First-principles data

(110) CsTlF2 surface (P21/m, No. 11) by r²SCAN+rVV10 -> surface energy γ 0.23 J m-2
Sr2Pd2Tl (Immm), (001) surface by r2SCAN meta-GGA -> surface energy γ 0.64 J m-2
(111) LiIrAl2 surface (Fm-3m, No. 225) by GGA-PBE -> surface energy γ 1.24 J m-2
(112) TlCl2 surface (I41/a, No. 88) by r²SCAN+rVV10 -> surface energy γ 0.18 J m-2
(01-12) 2H-cadmium iodide surface by r²SCAN+rVV10 -> surface energy γ 0.20 J m-2
(10-11) BaGaSiH surface (P3m1, No. 156) by r²SCAN+rVV10 (remark: may be polar) -> surface energy γ 0.89 J m-2
(111) WMnB surface (Pnma, No. 62) by r2SCAN meta-GGA -> surface energy γ 3.62 J m-2
(001) CsMgPt5P2 surface (P4/mmm, No. 123) by r²SCAN+rVV10 -> surface energy γ 0.52 J m-2
(210) YNi surface (Pm-3m, No. 221), non-spin-polarized by r2SCAN meta-GGA -> surface energy γ 1.40 J m-2
(001) CsIrPb4 surface (P4/nbm, No. 125) by GGA-PBE -> surface energy γ 0.18 J m-2
(110) Heusler Pd2ZrAl surface by r2SCAN meta-GGA -> surface energy γ 1.50 J m-2
(0001) Zr5Ga4 surface (P63/mcm, No. 193) by r2SCAN meta-GGA -> surface energy γ 1.83 J m-2
(221) VIr3 surface (Pm-3m, No. 221) by GGA-PBE -> surface energy γ 2.82 J m-2
(10-12) hexagonal close-packed rhodium surface by GGA-PBE -> surface energy γ 2.31 J m-2
C15 LaOs2 (Fd-3m), (111) surface by GGA-PBE -> surface energy γ 1.29 J m-2
Pt2ZrAl (Fm-3m), (331) surface by r2SCAN meta-GGA -> surface energy γ 1.38 J m-2
(010) NbSnSb surface (Fmmm, No. 69) by r²SCAN+rVV10 -> surface energy γ 1.26 J m-2
(11-20) NiAs-type niobium monosulfide surface by GGA-PBE -> surface energy γ 1.02 J m-2
(100) La2Pt2Cd surface (P4/mbm, No. 127) by GGA-PBE -> surface energy γ 0.88 J m-2
(100) rock-salt cerium monotelluride surface by GGA-PBE -> surface energy γ 0.40 J m-2
(010) BaCeNi2N2 surface (Pmn21, No. 31) by r2SCAN meta-GGA -> surface energy γ 0.39 J m-2
(110) antiperovskite La3SnN surface by r²SCAN+rVV10 -> surface energy γ 1.09 J m-2
(100) tungsten triboride surface (C2/m, No. 12) by r2SCAN meta-GGA -> surface energy γ 1.84 J m-2
RaSeS (C2/m), (001) surface by r²SCAN+rVV10 -> surface energy γ 0.21 J m-2
(20-21) LaPtPb surface (P-62m, No. 189) by r²SCAN+rVV10 -> surface energy γ 1.11 J m-2
(121) Ca2LaMg4Ge4 surface (Immm, No. 71) by r2SCAN meta-GGA -> surface energy γ 0.73 J m-2
(100) AcThB2C2 surface (C2/m, No. 12) by r2SCAN meta-GGA -> surface energy γ 1.36 J m-2
(110) RaNiSi surface (C2/m, No. 12), non-spin-polarized by r2SCAN meta-GGA -> surface energy γ 0.51 J m-2
(100) CsNaPd4P4 surface (Amm2, No. 38), another cut of the same face by r2SCAN meta-GGA -> surface energy γ 0.45 J m-2
(301) PdPtGe surface (Pnma, No. 62) by r2SCAN meta-GGA -> surface energy γ 1.11 J m-2
(10-10) ThPt3Al2 surface (P6/mmm, No. 191) by r²SCAN+rVV10 -> surface energy γ 1.98 J m-2
(100) TiIrGe surface (Pnma, No. 62) by r2SCAN meta-GGA -> surface energy γ 1.77 J m-2